{"formula": "SnTe2", "sg": "R-3m", "xc": "r2SCAN+rVV10", "energy of formation [eV per atom]": -0.15}
{"formula": "U2Co3O8", "sg": "Pnnm", "xc": "r2SCAN+U", "energy of formation [eV per atom]": -2.44}
{"formula": "CrSrF5", "sg": "C2/c", "xc": "r2SCAN+U", "energy of formation [eV per atom]": -3.55}
{"formula": "RuAsSe", "sg": "P21", "xc": "DFT-r2SCAN", "energy of formation [eV per atom]": -0.51}
{"formula": "Sn2In3IrLa3", "sg": "P-62m", "xc": "DFT-r2SCAN", "energy of formation [eV per atom]": -0.81}
{"formula": "TiCu3Te2S2", "sg": "Cmm2", "xc": "DFT-r2SCAN", "energy of formation [eV per atom]": -0.58}
{"formula": "Cs2PIBr6", "sg": "Fm-3m", "xc": "r2SCAN+rVV10", "energy of formation [eV per atom]": -0.95}
{"formula": "Ru4HfY3", "sg": "P4/mmm", "xc": "DFT-r2SCAN", "energy of formation [eV per atom]": -0.44}